Calculated properties

[DFT-r2SCAN] CeIr2B2C (I4/mmm, #139): Fermi-level DOS projected onto Ce 5d orbitals (per eV per Ce atom) = 0.25, Fermi-level DOS projected onto Ce 4f orbitals (per eV per Ce atom) = 0.92, Fermi-level DOS projected onto Ir 5d orbitals (per eV per Ir atom) = 0.24, Fermi-level DOS projected onto B 2p orbitals (per eV per B atom) = 0.046, Fermi-level DOS projected onto C 2p orbitals (per eV per C atom) = 0.046
[r2SCAN+rVV10] C4H6N10 (P2_1/c, #14): conduction-band effective mass = 6.70 m₀
[r2SCAN+U] Ba2V3F12 (P-1, #2): stiffness matrix element C44 = 34.0 GPa, stiffness matrix element C55 = 35.7 GPa, stiffness matrix element C66 = 28.5 GPa, stiffness matrix element C14 = -7.1 GPa, stiffness matrix element C15 = -5.9 GPa, stiffness matrix element C16 = 6.0 GPa
[DFT-r2SCAN] Sr2PdAu7 (P-4m2, #115): palladium 4d occupation number per atom = 9.5, occupied Pd 4d band centre relative to E_F = -2.09 eV, gold 5d occupation number per atom = 9.8, occupied Au 5d band centre relative to E_F = -4.35 eV
[r2SCAN+rVV10] AgSn2SbTe4 (P2/m): bulk modulus = 52 GPa
[DFT-r2SCAN] Sr3MgZn2 (P4/mmm, #123): Fermi-level DOS projected onto Sr 4d orbitals (per eV per Sr atom) = 0.84, Fermi-level DOS projected onto Zn 3d orbitals (per eV per Zn atom) = 0.005
[DFT-r2SCAN] Ba2SrAu (Cmcm, #63): barium 5p occupation number per atom = 6.0, occupied Ba 5p band centre relative to E_F = -14.57 eV, gold 5d occupation number per atom = 9.8, occupied Au 5d band centre relative to E_F = -4.57 eV
[DFT-r2SCAN] TiTa2V2B6 (Cmmm, #65): average Bader charge of Ti = 1.55 e, average Bader charge of Ta = 1.17 e, average Bader charge of V = 1.05 e, average Bader charge of B = -1.00 e